{"compound": "Re₂SSe₆TeW₂", "space_group": "Pm", "method": "r2SCAN+rVV10", "mean distance from S to its 3 nearest neighbours [Å]": 2.388, "mean distance from Te to its 3 nearest neighbours [Å]": 2.700}
{"compound": "AlGaMgSSeTe₂", "space_group": "P1", "method": "r²SCAN", "mean distance from S to its 3 nearest neighbours [Å]": 2.357}
{"compound": "SSeTe₂W₂", "space_group": "Pm", "method": "r2SCAN+rVV10", "mean distance from S to its 3 nearest neighbours [Å]": 2.425, "mean distance from Se to its 3 nearest neighbours [Å]": 2.554}
{"compound": "GeLi₂S₂Se₂Sn", "space_group": "Cm", "method": "HSE06", "mean distance from S to its 3 nearest neighbours [Å]": 2.430, "mean distance from Se to its 3 nearest neighbours [Å]": 2.504}
{"compound": "K2Ag2Cd2Se3S", "space_group": "P1", "method": "r²SCAN", "mean distance from S to its 3 nearest neighbours [Å]": 2.527}
{"compound": "Hf₃S₂Se₃Te", "space_group": "P1", "method": "HSE06+D3", "mean distance from S to its 3 nearest neighbours [Å]": 2.528}
{"compound": "AgAlS₃SnTe", "space_group": "P1", "method": "r²SCAN", "mean distance from S to its 3 nearest neighbours [Å]": 2.427}
{"compound": "KSSeY", "space_group": "C2/m", "method": "r²SCAN", "mean distance from S to its 3 nearest neighbours [Å]": 2.781, "mean distance from Se to its 3 nearest neighbours [Å]": 2.874}
{"compound": "AlBeInS₃Se", "space_group": "P1", "method": "r²SCAN", "mean distance from S to its 3 nearest neighbours [Å]": 2.290}
{"compound": "Ga₂S₂Se", "space_group": "Imm2", "method": "r²SCAN", "remark": "doubtful: two programs disagree under PBEsol", "mean distance from S to its 3 nearest neighbours [Å]": 2.330}
{"compound": "S₄Se₂VZr₂", "space_group": "C2/m", "method": "r2SCAN+D3(BJ)", "mean distance from S to its 3 nearest neighbours [Å]": 2.500, "mean distance from Se to its 3 nearest neighbours [Å]": 2.637}
{"compound": "O₅Pb₄S₃", "space_group": "P1", "method": "r²SCAN", "mean distance from S to its 3 nearest neighbours [Å]": 2.677}
{"compound": "Ge₂O₃S", "space_group": "Cm", "method": "r2SCAN+rVV10", "mean distance from S to its 3 nearest neighbours [Å]": 2.299, "mean distance from O to its 3 nearest neighbours [Å]": 1.949}
{"compound": "Al₂O₇SW₂", "space_group": "Imm2", "method": "r²SCAN", "mean distance from S to its 3 nearest neighbours [Å]": 2.292}
{"compound": "PbZn3TeSSe2", "space_group": "Cm", "method": "HSE06", "mean distance from S to its 3 nearest neighbours [Å]": 2.380, "mean distance from Te to its 3 nearest neighbours [Å]": 2.701}
{"compound": "W3Te5S", "space_group": "Cm", "method": "r2SCAN+rVV10", "mean distance from S to its 3 nearest neighbours [Å]": 2.404, "mean distance from Te to its 3 nearest neighbours [Å]": 2.726}
{"compound": "Hf₃S₃Se₂Te", "space_group": "P1", "method": "HSE06+D3", "mean distance from S to its 3 nearest neighbours [Å]": 2.529}
{"compound": "WAlS3O", "space_group": "P-1", "method": "PBEsol", "mean distance from S to its 3 nearest neighbours [Å]": 2.369}
{"compound": "ordered InSe₀.₂₅S₀.₇₅", "space_group": "Pm", "method": "r2SCAN+D3(BJ)", "mean distance from S to its 3 nearest neighbours [Å]": 2.529, "mean distance from Se to its 3 nearest neighbours [Å]": 2.624}
{"compound": "AlGaMgS₂SeTe", "space_group": "P1", "method": "HSE06", "mean distance from S to its 3 nearest neighbours [Å]": 2.355}
{"compound": "Hf₂S₄SeTe₃Zr₂", "space_group": "Pm", "method": "r2SCAN+D3(BJ)", "mean distance from S to its 3 nearest neighbours [Å]": 2.556, "mean distance from Se to its 3 nearest neighbours [Å]": 2.669}
{"compound": "HfSSe₃Sn", "space_group": "Cm", "method": "r2SCAN+D3(BJ)", "mean distance from S to its 3 nearest neighbours [Å]": 2.572, "mean distance from Se to its 3 nearest neighbours [Å]": 2.682}
{"compound": "Ge₂PtSSe₅", "space_group": "Cm", "method": "r2SCAN+rVV10", "mean distance from S to its 3 nearest neighbours [Å]": 2.406, "mean distance from Se to its 3 nearest neighbours [Å]": 2.536}
{"compound": "SbGa3Se4S2", "space_group": "Cm", "method": "HSE06", "mean distance from S to its 3 nearest neighbours [Å]": 2.438}